With DFT (r2SCAN), we obtain for PaRbSe3 in #62 a volume per atom of 32.8 Å³/atom.
With DFT (r2SCAN), we obtain for Li3LaP2 in P-3m1 a G-modulus of 46.7 GPa and an elastic modulus of 111 GPa.
Calculations on Ag2KRbTe2 in #99 with HSEsol yield a heat of formation of -0.72 eV per atom.
Calculations on Mn4NaAs3 in #123 with DFT (r2SCAN) yield a volume per atom of 20.7 Å³/atom.
Calculations on CaYbHf2O6 in P21/m with hybrid DFT (HSE06) yield a calculated electronic band gap of 2.27 eV.
Calculations on MgCN2 in P63/mmc with hybrid DFT (HSE06) yield a heat of formation of -0.63 eV per atom. Experimentally, MgCN2 (R-3m) has a formation enthalpy of -60.3 kcal/mol (298 K).
With DFT (r2SCAN), we obtain for MoNaCs2F6 in #225 a magnetic moment per atom of 0.00 μ_B/atom.
With r2SCAN+U, we obtain for Ca2CrRuO6 in R-3 a maximum on-site magnetic moment of 2.25 μ_B, a magnetization of 0.00 T and an energy advantage of parallel spin alignment over the best alternative arrangement of -185 meV per magnetic atom.
Calculations on Mn2NaKO4 in #11 with r2SCAN+U+rVV10 yield a heat of formation of -1.97 eV per atom.
Calculations on Mo2NH in #141 with DFT (r2SCAN) yield a heat of formation of -0.20 eV per atom.
With DFT (r2SCAN), we obtain for CsMn3S4 in P2 a heat of formation of -1.10 eV per atom.
With r2SCAN+rVV10, we obtain for VScO3 in #62 a D_calc of 4.70 g/cm3, a ΔE vs. competing phases of 31 meV/atom and a crystal binding energy relative to isolated atoms of 6.82 eV per atom.
With DFT (r2SCAN), we obtain for Cs2GeBr2Cl2 in #139 a D_calc of 3.62 g/cm3, a ΔE vs. competing phases of 35 meV/atom and a crystal binding energy relative to isolated atoms of 3.07 eV per atom.
With hybrid DFT (HSE06), we obtain for TaTlCs2S4 in #36 a calculated electronic band gap of 3.47 eV.
Calculations on NaSiON in #29 with hybrid DFT (HSE06) yield a calculated minimum direct band gap of 5.64 eV.
With DFT (r2SCAN), we obtain for V2HfS4 in #18 a magnetic moment per atom of 0.00 μ_B/atom.
With DFT (r2SCAN), we obtain for Mn5N2 in #139 a heat of formation of -0.40 eV per atom. In the lab, Mn5N2 (phase not stated) shows a formation enthalpy of -48.8 kcal/mol (298 K).
Calculations on Co6Li11O18 in #1 with r2SCAN+U yield a volume per atom of 8.2 Å³/atom.
Calculations on InCuRb2I6 in #79 with hybrid DFT (HSE06) yield a calculated minimum direct band gap of 0.85 eV.
With DFT (r2SCAN), we obtain for SnGa3Pt2Li2 in #160 a heat of formation of -0.56 eV per atom.
Calculations on ZrSc2BaSe6 in #148 with r2SCAN+rVV10 yield a volume per atom of 30.1 Å³/atom.
Calculations on ThFeBr6 in #1 with r2SCAN+U+rVV10 yield a heat of formation of -1.50 eV per atom.
With r2SCAN+U, we obtain for MnRe2O8 (manganese perrhenate) in #164 a magnetic moment per atom of 0.00 μ_B/atom.
Calculations on MoLu2O6 in #15 with DFT (r2SCAN) yield a volume per atom of 12.2 Å³/atom.